Computed values

monoclinic FrRbK2BrCl3 (Pm) by HSE -> computed band gap 5.66 eV
rhombohedral SnSe2 (R-3m), two-dimensional (2D) nanosheet, 3L by HSE06+D3 -> computed band gap 1.27 eV [expt.: bulk SnSe2 (CdI2 type, P-3m1): band gap = 0.97 eV (single crystal, 300 K, indirect, forbidden transitions, optical absorption edge)]
rhombohedral Co3Ag2Cu2(11-20) (R3m), thickness t = 5.2 Å by GGA-PBEsol -> computed band gap 0.00 eV
GdNi4Si (Cmmm) by GGA-PBEsol -> computed band gap 0.00 eV
W5Mo4 (I4/mmm), (101) surface, 11.9 Å film by r²SCAN -> computed band gap 0.00 eV
orthorhombic TlSbO4(010) (Cmmm), thickness t = 10.8 Å by GGA-PBEsol -> computed band gap 0.21 eV
Cd2STe (I-42d) by HSE -> computed band gap 1.62 eV
monoclinic AlGaS2I2 (Pc) by LDA -> computed band gap 1.08 eV